Computed values

NTi in No. 187
functional: LDA
lowest Γ-point phonon frequency excluding acoustic modes (imaginary reported as negative): 508.7 cm⁻¹

CuGaO₆W₂ in No. 146, biaxial ε∥ = +0.8%, (0001) plane
functional: HISS
DOS within ~0.2 eV of EF: 0.371 states/eV per atom
strain energy per atom: 1.377 meV atom⁻¹
average in-plane normal stress (+ tensile, − compressive): 2.532 GPa

L12 Fe₃Ga in No. 221, biaxial ε∥ = +1%, (001) plane
functional: r2SCAN
remark: without LO-TO splitting
highest Γ-point phonon frequency: 311 cm⁻¹

AgAlGeSe4 in I-4
functional: vdW-DF-cx
remark: doubtful: it includes the strain energy of another functional's geometry
E_form: -0.4 eV/atom

Au₂Ti in No. 139, +2.4% uniaxial deformation along [100]
functional: MACE-MPA-0 (machine-learned potential)
strain energy per atom: 2.257 meV atom⁻¹
uniaxial stress (tension positive): 1.486 GPa

CrHf₂V₃ in No. 166
functional: MACE-MPA-0 (machine-learned potential)
remark: doubtful: it relaxed to a cell whose proportions differ from the given one's by over 8%
VRH shear modulus G: 46.71 GPa
polycrystalline Young's modulus (Hill): 127.5 GPa
single-crystal elastic constant C11: 220.5 GPa
single-crystal elastic constant C12: 121.9 GPa
single-crystal elastic constant C13: 130.4 GPa
single-crystal elastic constant C33: 213.1 GPa

CaCu₂ScSi₂ in No. 164
functional: HSE12
atomic volume: 18 Å³/atom

MnRhSnTi in No. 216, constrained to the TiMnCoSn lattice
functional: MACE-MPA-0 (machine-learned potential)
remark: without LO-TO splitting
highest Γ-point phonon frequency: 253 cm⁻¹